Simulation summary

Task: estimate the r2SCAN result for a Ga atom (bonded to 4 O; 3.65 Å from the defect) at interstitial H (charge +1; as a hydroxyl; nearest metals Ga at 2.3 Å, Zn at 2.5 Å, Zn at 2.7 Å, In at 2.8 Å and In at 3.5 Å) in amorphous InGaZnO4 quenched at 270 K/ps (remark: not checked against measurements; a learned potential made the glass; includes a lasting rearrangement of the glass; without the cell's charged background, about 0.2 eV higher per unit of positive charge; with the core hole its sign may differ).
Answer: initial-state chemical shift of the Ga 1s binding energy from its mean in the defect-free film -0.08 eV and initial-state Ga 1s core-level shift (CLS) from the same atom's binding energy in the pristine structure -0.05 eV